Simulation summary

[rev-vdW-DF2] Sc3ThAs4 [#221], Ta on the Th site, sublattice concentration 1/4: density of states within about 0.4 eV of the Fermi level = 0.307 states/eV per atom
[r²SCAN] Fe2B [#140], C on the B site, C doping level: 25%: density of states within about 0.4 eV of the Fermi level = 0.462 states/eV per atom, spin polarisation near the Fermi level = -33.21 %, net spin moment of the cell = 18.69 μB, largest spin moment on one atom = 2.497 μB
[r²SCAN] Ti4C3N [#166], neutral vacancy on the C sublattice (site 2 of 2), 32-atom supercell: density of states within about 0.4 eV of the Fermi level = 0.260 states/eV per atom
[r²SCAN] TaWN2 [Imm2]: density of states within about 0.4 eV of the Fermi level = 0.355 states/eV per atom